Computed values

Q: What does rev-vdW-DF2//r²SCAN+rVV10 give for the reaction imidazole → N2C3H3* + H* (by N-H scission, with the H going to the surface's N) on clean TiN(100) surface (1.16 nm² surface unit cell) (remark: not checked against measurements)?
A: The reaction energy with the products still adsorbed, referenced to the separated reactants is -0.55 eV.

Q: What does rev-vdW-DF2//r²SCAN+rVV10 give for the etch step *RuOCl + *Cl → RuOCl2(g) (the Ru is an adatom, and takes Cl from the terrace) on Ru(0001) with 1.0 Cl/nm² on the terrace (surface unit cell of 1.01 nm²) (remark: not checked against measurements; its electronic state is in doubt)?
A: The ΔE_rxn before desorption of the products is 0.86 eV.

Task: estimate the rev-vdW-DF2 result for the surface reaction PF2_ads → PF_ads + F_ads on single-crystal Mo(110) (remark: not checked against measurements).
Answer: ΔEr (each adsorbed species calculated separately) -1.27 eV

Task: estimate the RPBE//r²SCAN+rVV10 result for the etch step *In + *OH + HF(g) + NH3(g) → *In-F + H2O(g) + NH3(g) (HF turning OH into H2O, with NH3 as the proton's relay, with its F going to In) on amorphous InGaZnO4 slab with an areal density of 6.9 OH per nm² (surface unit cell of 1.16 nm²) (remark: not checked against measurements; one patch of a glass that a learned potential made; other bonds change too; the surface is metastable, as it has a lower form).
Answer: overall reaction energy, separated reactants to separated products -0.24 eV

Task: estimate the rev-vdW-DF2//r²SCAN+rVV10 result for the etch step (*Si)SiCl3 → *SiCl + SiCl2(g) (SiCl2 leaving; once the site has reacted with 2 HCl) on Si(100) 2×1 with both atoms of every dimer bearing one H (surface unit cell of 1.18 nm²) (remark: not checked against measurements).
Answer: ΔE_rxn before desorption of the products 1.23 eV

Task: estimate the r²SCAN+rVV10 result for the reaction MoCl5 → MoCl4* + Cl* at a full inhibitor layer of acetylacetone (enol) (bound by Hacac → C5H7O2* + H*; 2.6 per nm²) on clean C54-TiSi2(001) (1.57 nm² surface unit cell) (remark: not checked against measurements; other bonds change too; the inhibitors move aside, over an unknown barrier; the slab has a lower form).
Answer: reaction energy with the products still adsorbed, referenced to the separated reactants -2.37 eV

Q: What does r²SCAN+rVV10 give for the reaction Hf(MeCp)2Me(OMe) → C14H19HfO* + H* (by C-H scission; Hf(MeCp)2Me(OMe) = methoxo(methyl)bis(methylcyclopentadienyl)hafnium) at a full inhibitor layer of 3-hexyne (bound by hexyne → C6H9* + ½ H2; 3.4 per nm²), less one molecule per cell, on clean W(110) surface (1.48 nm² surface unit cell) (remark: not checked against measurements)?
A: The reaction energy with the products still adsorbed, referenced to the separated reactants is -0.98 eV.

Task: estimate the HSE06-D3(BJ)//r²SCAN+rVV10 result for the reaction Br* + H* → HBr(g) (recombinative desorption) at two neighbouring rebonded atoms at a step's foot (Si-Br and Ge-H) on Si(001)-(2×1) with SB steps having rebonded edges and Cl passivation away from the reaction site (surface cell area 4.73 nm²) (remark: not checked against measurements).
Answer: overall reaction energy, products separated 2.94 eV, energy of reaction to the adsorbed products (desorption not included) 2.26 eV and energy needed to release the adsorbed product into the gas phase 0.69 eV

Task: estimate the rev-vdW-DF2 result for the reaction Mo(C6H6)2* → Mo(cyclo[CCHCHCHCHCH])(C6H6)* + H* on Si-terminated hexagonal MoSi2(10-11) (remark: this method puts whole depositions too far uphill).
Answer: ΔEr (each adsorbed species calculated separately) -1.66 eV

Q: What does r²SCAN+rVV10 give for the reaction Si2Cl6 → Si2Cl5* + Cl* on clean Cu(111) surface (0.88 nm² surface unit cell) (remark: not checked against measurements)?
A: The energy change from isolated reactants to adsorbed products, surface annealed is -1.99 eV.

Q: What does r²SCAN+rVV10//rev-vdW-DF2 give for the reaction CH3NHCH2CH2* → CH3NHCH2CH* + H* on Ni/Si-terminated NiSi(111) (remark: not checked against measurements)?
A: The ΔEr (each adsorbed species calculated separately) is -0.36 eV.

Q: What does r²SCAN+rVV10 give for the reaction Si-H + H2O → Si-OH + H2 of one molecule with one Si-H bond in hydrogenated amorphous silicon, with 10% H (modelled as H12Si108) (mean over 3 typical bonds) (remark: this method missed its lab check on reaction energies; a learned potential made the glass; some cells of the glass have a lower form)?
A: The ΔEr (free gas + empty glass → reacted glass + free gaseous byproduct, < 0 if favorable) is -0.60 eV.

Task: estimate the rev-vdW-DF2 result for the reaction HfN* → Hf* + N* on Hf/N-terminated HfN(100) (remark: this method puts whole depositions too far uphill; the program warned about an electronic state).
Answer: ΔEr (each adsorbed species calculated separately) 3.09 eV

Task: estimate the optB88-vdW//r²SCAN+rVV10 result for the reaction [C2H3O2]* + Mo(cht)(CO)3 → [C2H3O2]Mo(cht)(CO)2* + CO (Mo(cht)(CO)3 = tricarbonyl(cycloheptatriene)molybdenum) at a full inhibitor layer of acetic acid (bound by AcOH + NH2* → C2H3O2* + NH3; 4.3 per nm²) on amorphous Si3N4 surface with 4.3 NH2 nm⁻² and 4.3 NH nm⁻² (1.16 nm² surface unit cell) (remark: not checked against measurements; its edge-sharing tetrahedra may be unusually reactive; one patch of a glass that a learned potential made; the slab has a lower form).
Answer: reaction energy with the products still adsorbed, referenced to the separated reactants 0.37 eV and overall reaction energy, separated reactants to separated products 0.60 eV

Task: estimate the rev-vdW-DF2//r²SCAN+rVV10 result for the etch step *RhBr + *Br → RhBr2(g) (the Rh is an adatom, and takes Br from the terrace) on Rh(111) with 4.0 Br/nm² on the terrace (surface unit cell of 0.99 nm²) (remark: not checked against measurements; another form of the site takes a further ligand with no barrier; its electronic state is in doubt; r2SCAN+rVV10's magnetism here may be an artefact).
Answer: ΔE_rxn before desorption of the products -0.35 eV and E_rxn to the adsorbed product (lowest-energy configuration found) -0.44 eV

Task: estimate the optB88-vdW//r²SCAN+rVV10 result for the reaction [C5H9O2]* + Ru(tmm)(CO)3 → [C5H9O2]Ru(tmm)(CO)2* + CO (Ru(tmm)(CO)3 = tricarbonyl(trimethylenemethane)ruthenium) at a full inhibitor layer of pivalic acid (bound by tBuCOOH + OH* → C5H9O2* + H2O; 0.7 per nm²) on methylated amorphous SiO2 with 2.8 × 10¹⁴ Si-CH3/cm² and 1.4 × 10¹⁴ OH/cm² (SiOCH model) (1.45 nm² surface unit cell) (remark: not checked against measurements; one patch of a glass that a learned potential made; the slab may have a lower form).
Answer: reaction energy with the products still adsorbed, referenced to the separated reactants 1.12 eV and overall reaction energy, separated reactants to separated products 1.13 eV